Calculated properties

We ran HSE06 (partly with r2SCAN force constants) + T-matrix on C-site Au (Au_{C}) in 4H-carborundum (space group P6₃mc) (4H host, defect with net charge +1 on the hexagonal carbon lattice site) (remark: not checked against measurements; the defect's scattering is probably a little low; a charged defect's resonance can depend on the cell's size; from a small supercell, whose images affect the defect strongly) and found that its minimum resonant phonon-scattering frequency, sharp or broad, from the phase shifts δ(ω) is 1.4 THz.
When an O atom (bonded to 4 Zn; 3.40 Å from the defect) at an O vacancy (charge 0; the missing O was bonded to 2 In and 2 Zn; nearest metals Zn at 1.8 Å, In at 2.2 Å, In at 2.2 Å, Zn at 2.4 Å and Zn at 3.1 Å) in In-Zn-O in the amorphous phase (In:Zn at. ratio 1:3) is calculated with HSE06 on r2SCAN geometries (remark: such values missed their lab check; a learned potential made the glass; it may ionize in a larger cell), the NQCC C_Q for ¹⁷O is -2.66 MHz.
When the transition state in the aqueous cleavage of the Ge-H bond of GeH(SiH3)2-H (a cluster model of SiGe) by NH2O⁻ (3 further explicit waters, etchant at 1 mol/L, direct path with no adduct; at this point: Ge-O forms, Ge-H breaks and 2 H transfers) is calculated with B3LYP-D4/C-PCM, the distance between the central Ge and the leaving H is 2.241 Å, the modulus of the imaginary frequency ω_i is 822 cm⁻¹, the Ge···O distance for the bond being formed is 1.918 Å and the forming bond–leaving group bond angle is 175 degrees.
We ran r2SCAN+rVV10 on lattice diffusion of W in Ru (remark: the same calculation in r2SCAN missed its lab check) and found that its activation energy for diffusion (including any defect formation energy) is 5.51 eV.
We ran HSE06 on In on Hf's site near the interface of amorphous HfO2 on amorphous In2O3 (2.2 Å into the amorphous HfO2 from interface 1, at a site bonded to 6 O) (remark: one site in one model; a metastable level; this method missed its lab check; includes rebonding) and found that its unrelaxed trap level (0 → -1, initial-state geometry) above the valence band top of amorphous In₂O₃ is 2.75 eV, its ionic relaxation energy in charge state -1 after a vertical transition from charge state 0 is 1.67 eV and its configuration coordinate displacement ΔQ for the 0/-1 transition is 8.6 amu^½ Å.
When a Cl atom (in Cl3Si; bonded to Si; one of 2 alike) of the adsorbed product of the step SiCl4 → SiCl3* + Cl* on bare m-HfO₂(1̄11) surface (at a coverage of 0.76/nm²) is calculated with PBEsol ΔSCF on r2SCAN+rVV10 geometries (remark: its lab check passed, but had no case like this; the product may have lower forms), the E_B(Cl 2p3/2) (adsorbate-free surface E_vac = 0, calibrated to one experimental line) is 205.59 eV.
When Co on Al's site in wurtzite AlN (space group P63mc) (charge -2, spin 1, about C1 symmetry, nucleus: Al with 4 N at 1.81 to 1.92 Å, 3.15 Å from the atom with the most spin) is calculated with HSE06 (remark: the isotropic part lacks core polarization), the smallest-magnitude principal value of the ²⁷Al hyperfine tensor is 2.83 MHz, the ²⁷Al principal hyperfine constant A_ii (middle in magnitude) is 3.02 MHz and the ²⁷Al principal hyperfine constant A_ii (largest in magnitude) is 4.86 MHz.
We ran r2SCAN on an O atom (of a hydroxyl; neighbours Ga at 2.03 Å (which has 4 O), Ga at 2.10 Å (5 O), Zn at 2.36 Å (5 O); H at 0.981 Å; 0.98 Å from the defect) at interstitial H (charge +1; as a hydroxyl; nearest metals Ga at 2.4 Å, Ga at 2.4 Å, Ga at 2.5 Å, Ga at 2.9 Å and Zn at 3.1 Å) in Ga-Zn-O in the amorphous phase (Ga:Zn at. ratio 5:1) (remark: such values missed their lab check; a learned potential made the glass) and found that its NQCC C_Q for ¹⁷O is 7.21 MHz and its EFG asymmetry parameter η is 0.45.